| Formula | Symmetry | Case | Functional | Remark | Result | observed |
|---|---|---|---|---|---|---|
| TaW$_7$N$_8$ (tantalum tungsten nitride) | Pm, No. 6 | Bi dopant on a W site (site 1 of 7), site fraction 1/14 | r2SCAN | - | substitution energy E$_{sub}$ -0.39 eV | - |
| Fe2Co3Ni3 | Pmmm | Mn substituting for Ni (site 3 of 3), 8.33% Mn | r2SCAN+rVV10 | - | average DOS within approximately ±0.4 eV of the Fermi level 0.694 states/eV per atom; spin polarisation near the Fermi level -62.28 %; net μ$_{spin}$ per cell 55.99 Bohr magnetons; highest spin moment of any atom 3.409 Bohr magnetons | - |
| rock-salt strontium oxide | Fm$\bar{3}$m, No. 225 | (001) face, 12.8 Å thin film | SevenNet-l3i5 (machine-learned potential) | - | γ$_{surf}$ 0.52 J/m2 | - |
| intermetallic TiMo | Cmmm, No. 65 | (100) face, 7.8 Å thin film | PBEsol | - | γ$_{surf}$ 2.69 J/m2 | - |
| ordered GaTe$_{0.75}$Se$_{0.25}$ | P3m1, No. 156 | - | PET-MAD-S 1.6+D3(BJ) (machine-learned potential) | - | mean atomic volume 28.8 Å³ per atom | - |
| Cu2O | Pn-3m | neutral O vacancy, 48-atom cell | HSEsol | - | theoretical largest eigenvalue gap in the neighborhood of the Fermi level 2.235 eV; theoretical energy gap between occupied and unoccupied states 2.235 eV | undoped Cu2O (Pn-3m): band gap = 2.0 eV (0 K) |
| CaFe$_2$PAs | I4mm, No. 107 | (100) face, 5.8 Å thin film | PBE | doubtful | γ$_{surf}$ 1.63 J/m2 | - |
| B1 barium selenide | - | (110) face, 4.7 Å thin film | r2SCAN | - | theoretical E$_g$ (direct) 3.006 eV | bulk BaSe (NaCl structure, Fm-3m): smallest direct gap = 3.66 eV (2 K, at X) |
| YSc$_2$In$_2$N$_5$ (yttrium scandium indium nitride) | Imm2, No. 44 | (010) face, 4.6 Å thin film | r2SCAN | - | γ$_{surf}$ 1.03 J/m2 | - |
| cesium (Cs) | - | (110)-oriented slab, ~8 Å thick, outermost Cs replaced by Cd | PBEsol | - | WF 2.97 eV | - |
| TiO2 | - | (110) film, about 10 Å thick | LDA | - | E$_{vac}$ − E$_{CBM}$ 6.51 eV | - |
| intermetallic Au$_5$CuSn$_6$ | R$\bar{3}$, No. 148 | neutral interstitial N atom, 24-site supercell | WC | - | average DOS within approximately ±0.4 eV of the Fermi level 0.364 states/eV per atom | - |
| LaYAl$_2$O$_6$ (lanthanum yttrium aluminum oxide) | R32, No. 155 | neutral La vacancy, 40-site supercell | r2SCAN | - | net μ$_{spin}$ per cell 3 Bohr magnetons; highest spin moment of any atom 0.336 Bohr magnetons | - |
| intermetallic MgAg$_3$ | I4/mmm, No. 139 | neutral Ag vacancy (site 2 of 2), 32-atom simulation cell, Ag-rich chemical potentials | PBEsol | - | formation energy E$_f$ 1.01 eV | - |
| Zr$_3$N$_2$ (zirconium nitride) | R$\bar{3}$c, No. 167 | (0001) face, 7.8 Å thin film | PBEsol | - | theoretical electronic band gap 0.00 eV | - |
| In$_2$Ga$_4$PSb$_5$ | Pm, No. 6 | - | SevenNet-l3i5 (machine-learned potential) | - | formation energy per atom -0.16 eV/atom | - |